Computed values

According to r²SCAN, AlTi₆N₄ in P6₃/mmc, hexagonal (remark: the magnetic order is undecided) has a magnetic moment of 0.0 μB/atom.
At the r2SCAN+U level, Pd₂TiO₆ in P4₂/mnm, tetragonal shows a magnetic moment of 0.0 μB/atom.
At the r²SCAN level, AcNbO4 in I41/a shows a magnetic moment of 0.0 μB/atom.
At the r²SCAN level, WSi2 in P2/m shows a magnetic moment of 0.0 μB/atom.
At the HSE06 level, GaAl(BO₃)₂ in R3̄, rhombohedral shows a magnetic moment of 0.0 μB/atom.
According to r2SCAN+U, K₅CuO₄ in P2₁/c, monoclinic has a magnetic moment of 0.0 μB/atom.
According to LDA, YNiGa₂ in Cmcm, orthorhombic has a magnetic moment of 0.0 μB/atom.
At the r²SCAN level, Li₆Os₈Ir₇ in P3̄m1, trigonal shows a magnetic moment of 0.0 μB/atom.
At the r²SCAN level, OsSi₂S₂ in P2₁/c, monoclinic shows a magnetic moment of 0.0 μB/atom.
According to r²SCAN, Hf₃C₂Cl₂ in R3̄m, rhombohedral has a magnetic moment of 0.0 μB/atom.
At the rev-vdW-DF2 level, Ba₃O₂ in P4/nmm, tetragonal shows a magnetic moment of 0.0 μB/atom.
According to r²SCAN, WCoSn in F-43m has a magnetic moment of 0.3 μB/atom.
According to r2SCAN+rVV10, LiBeP in P4/nmm, tetragonal has a magnetic moment of 0.0 μB/atom.
According to r²SCAN, LiGa₄GeO₈ in R3m, rhombohedral has a magnetic moment of 0.0 μB/atom.
According to r2SCAN+rVV10, AgIn in Cmcm, orthorhombic has a magnetic moment of 0.0 μB/atom.
According to r²SCAN, NaNbO3 in Pmc21 has a magnetic moment of 0.0 μB/atom.
According to r2SCAN+rVV10, RuAsP₃ in Pc, monoclinic has a magnetic moment of 0.0 μB/atom.
According to r²SCAN, ThPaGeTe in P4/nmm, tetragonal has a magnetic moment of 0.6 μB/atom.
According to HSE06, BaAs₂O₆ in P6₃/mcm, hexagonal has a magnetic moment of 0.0 μB/atom.
At the r²SCAN level, Cd₄Se₃S in Pmn2₁, orthorhombic shows a magnetic moment of 0.0 μB/atom.
According to r2SCAN+rVV10, CdI in R3m has a magnetic moment of 0.0 μB/atom.
At the r2SCAN+rVV10 level, RhTa₅O₁₄ in P2/c, monoclinic shows a magnetic moment of 0.0 μB/atom.
At the r²SCAN level, ErHg₂In in Fm3̄m, cubic (remark: 4f moments left out) shows a magnetic moment of 0.0 μB/atom.
According to r2SCAN+rVV10, wurtzite-derived orthorhombic zinc tin nitride in Pna2₁, orthorhombic has a magnetic moment of 0.0 μB/atom.